We ran ωB97M-V//ωB97X-D3(BJ) on the gas-phase dissociation BH3(CO)⁺ (rearranged) → BH3⁺ + CO (remark: not checked against measurements) and found that its dissociation energy at 0 K is 2.37 eV.
We ran r²SCAN on PBEsol geometries on Si on W's site at the 1/2⟨111⟩ screw dislocation in W in Im-3m (Burgers vector 1/2⟨111⟩, line along ⟨111⟩, one defect per 8.2 Å of line) (remark: this method missed its lab check) and found that its binding energy to the dislocation (positive if they attract) is 0.84 eV.
When a neutral Sb atom on P's site in mixed-dimer (2×4) reconstruction of clean InP(001) (cell cross-section 2.77 nm² parallel to the surface) is calculated with ωB97M-V//r²SCAN+rVV10 (remark: r2SCAN+rVV10 missed its lab check), the segregation energy from the seventh atomic layer to the top atomic layer (negative if favourable) is -0.76 eV, the segregation energy from the seventh atomic layer to the third atomic layer (negative if favourable) is -0.37 eV and the segregation energy from the seventh atomic layer to the fifth atomic layer (negative if favourable) is -0.12 eV.
When initially bare (110)-oriented rutile TiO$_2$ after replacement of 7.8 × 10¹⁴ O atoms/cm² with 2 Cl per atom removed (simulation cell with a 1.15 nm² cross-section parallel to the surface) is calculated with rev-vdW-DF2//r²SCAN+rVV10 (remark: a rebuilt layer, which a real surface needn't reach; sensitive to the slab's thickness), the shift of the vacuum level from the unmodified surface (against the potential deep in the slab) is 1.20 eV.
We ran RPBE on the jump of one host Si atom into a neighboring Si vacancy in TiSi2 in Cmcm (2.38 Å jump with fractional vector 0, 0.12, 0.5, from the 4c Si site whose nearest neighbor is Si at 2.38 Å to an equivalent one) (remark: not checked against measurements) and found that its energy barrier is 0.25 eV.
We ran r²SCAN on r²SCAN+rVV10 geometries on reacted MoF6 (split into CH3F5Mo (with CH3 from the slab, with no bond to the surface) and F (on Si)) on amorphous SiO2 with 2.1 OSiMe3 and 2.1 OH per nm² (coverage 0.69 per nm²) (remark: one small patch, and a learned potential made the glass; the surface is metastable, as it has a lower form; other products may be lower) and found that its shift of the vacuum level by the adsorbate (relative to the adsorbate-free surface) is 0.41 eV.
We ran ωB97M-V//r²SCAN+rVV10 on the reaction H* + H* → H2(g) (recombinative desorption) at the two atoms of one dimer (Si-H and Si-H) on hydrogen-passivated silicon (001) 2×1 surface at −3.0% strain parallel to the surface (cell cross-section 2.22 nm² parallel to the surface) (remark: not checked against measurements) and found that its reaction energy (to the separated products) is 2.34 eV, its reaction energy (to the adsorbed products, before desorption) is 2.24 eV and its desorption energy of the gaseous product is 0.10 eV.
We ran HSE06 on r²SCAN geometries on an O atom (bonded to 2 In and 1 Zn at 1.91 to 2.07 Å) in amorphous In-Ga-Zn oxide (In:Ga:Zn = 2:2:1) (defect-free, quenched sample 5) (remark: such values missed their lab check; a learned potential made the glass; the sign means little, as η is near 1) and found that its quadrupole coupling C_Q of ¹⁷O is 4.28 MHz.
We ran ωB97M-V//r²SCAN+rVV10 on SiH3(NMe2) adsorbed on fluorinated monoclinic HfO2(001), with 7.6 bridging F per nm² (coverage 0.95 per nm², reacted: split into SiC2H8N (on Hf and O) and H (on Hf), 1 Si-H bond opened) (remark: not checked against measurements; one of several forms of this termination; the surface is metastable, as it has a lower form; other products may be lower) and found that its reactive adsorption energy from the gas (negative if exothermic) is -1.56 eV.
When tricarbonyl(1,3-cyclohexadiene)ruthenium adsorbed on bare θ-TaN(0001), ending in Ta (intact molecule, surface coverage 1.12 nm^-2) is calculated with r²SCAN+rVV10 (remark: the surface is metastable, as it has a lower form), the net Bader charge on the adsorbate is -4.28 e and the work function change on adsorption is -1.29 eV.
When CH$_2$OH/NiAl(110) with mixed Al/Ni termination is calculated with rev-vdW-DF2 (remark: this method missed its lab check), the formation energy (against CH4(g), H2O(g) and H2(g)) is 1.30 eV.
When the third transition state in the aqueous oxidation of the Ga-P bond of Ga(OH)2(H2O)-PH2 (a cluster model of GaP) by H2O2 (3 further explicit waters, etchant at 1 mol/L, multistep oxidation; at this point: Ga-P breaks) is calculated with ωB97M-V/SMD//B3LYP-D4, the Ga-P Wiberg bond order (bond to the leaving group) is 0.15, the intrinsic atomic orbital charge on the central Ga is 1.32 e and the intrinsic atomic orbital charge on the leaving P is 0.59 e.
We ran r²SCAN-D4//ωB97X-D3(BJ) on the gas-phase dissociative electron attachment e⁻ + Bi(vinyl)3 → Bi(vinyl)2 + C2H3⁻ (remark: not checked against measurements) and found that its thermochemical threshold energy at 0 K is 1.66 eV.
When the reaction AlBr2* + F* → Al vacancy + AlFBr2(g) at a top Al atom (originally bonded to 3 F and 3 O) on fluorinated α-Al$_2$O$_3$(0001), θ(F) = 10.2 nm⁻² (for a reconstructed variant of the surface, lateral cell area 1.37 nm²) is calculated with ωB97M-V//r²SCAN+rVV10 (remark: not checked against measurements; the starting site has a lower form; the surface has many rebuilt forms, and lower ones may exist), the desorption energy of the etch product is 4.48 eV.
When Ta_3 adsorbed on O-for-N substituted TiN(111) (the next N layer fully replaced by O) (lowest-energy structure found, unreacted with the surface) is calculated with r²SCAN+rVV10 (remark: this method missed its lab check; rests on an intact structure that is metastable against reacting with the surface; an idealized termination), the binding energy per atom against isolated adatoms (positive if bound) is -0.29 eV, the energy to detach one atom as an isolated adatom is 0.79 eV, the energy per atom relative to the bulk metal is 2.76 eV and the binding energy per atom against free atoms (positive if bound) is 5.54 eV.
We ran rev-vdW-DF2 on the reaction W(N(CH3)2)* → W(CH3NCH2)* + H* on Si-terminated tetragonal WSi2(112) (remark: this method puts whole depositions too far uphill) and found that its reaction energy (each species adsorbed separately) is -0.13 eV.